DFT results

According to r²SCAN+rVV10, polar Pca2₁ Hf₀.₅Zr₀.₅O₂ containing Sc on 12.5% of cation sites together with compensating O-site vacancies on 3.12% of O sites (unstressed, one Hf₁₄Zr₁₄Sc₄O₆₂ special quasi-random structure, single-domain, long axis labelled 1, positive 3 along the polarization relative to the fluorite parent phase) (remark: not checked against measurements) has a stiffness tensor element c44 of 65 GPa, a stiffness tensor element c55 of 58 GPa and a stiffness tensor element c66 of 89 GPa.
At the HSE06 level, an O vacancy occupied by two H in amorphous In-Zn oxide with In:Zn = 1:1 (remark: a learned potential made the glass; not checked against measurements) shows a σ over sites of the H insertion energy per atom, from H₂ gas into the vacancy, empty charge state 0, filled charge state 0, EF = CBM of 0.15 eV and a σ over sites of the H insertion energy per atom, from H₂ gas into the vacancy, empty charge state +2, filled charge state 0, EF = CBM of 0.26 eV.